formula, space group, case, theory, remark, result
YRhSb, F-43m, "(110) surface, 6.9 Å film", DFT-r2SCAN, -, "near-Fermi-level density of states (DOS, window half-width ≈ 0.2 eV) 0.793 states/eV per atom"
Fe4Ir, I4/m, "(110) surface, 13.7 Å film", DFT-HSE06, -, "near-Fermi-level density of states (DOS, window half-width ≈ 0.2 eV) 0.299 states/eV per atom; spin polarization P close to the Fermi level -28.50 %; max. atomic spin moment ms 3.375 μB"
CeO, Fm-3m, -, DFT-HSE06, -, "near-Fermi-level density of states (DOS, window half-width ≈ 0.2 eV) 0.370 states/eV per atom; mean carrier speed at the Fermi energy 2.786 10⁵ m/s"
Mg-Zn compound Mg4Zn3, "P63/m, #176", "(0001) facet, 4.6 Å film", optB88-vdW, "doubtful: the k-mesh, or the interpolation on it, may be too coarse", "near-Fermi-level density of states (DOS, window half-width ≈ 0.2 eV) 0.325 states/eV per atom"